First-principles data

Hf3N8NbSc3 in R-3m | r2SCAN | 450 nm reflectance: 32 % | 550 nm reflectance: 16 % | 633 nm reflectance: 6 % | 650 nm reflectance: 4 %
Ag2CuZn5 in I4/mmm | r2SCAN | 450 nm reflectance: 64 % | 550 nm reflectance: 65 % | 633 nm reflectance: 71 % | 650 nm reflectance: 72 %
GeHfIr in P-62m | r2SCAN | 450 nm reflectance: 46 % | 550 nm reflectance: 47 % | 633 nm reflectance: 49 % | 650 nm reflectance: 49 %
Mn3S4 in Fd-3m | r2SCAN | 450 nm reflectance: 30 % | 550 nm reflectance: 29 % | 633 nm reflectance: 26 % | 650 nm reflectance: 27 %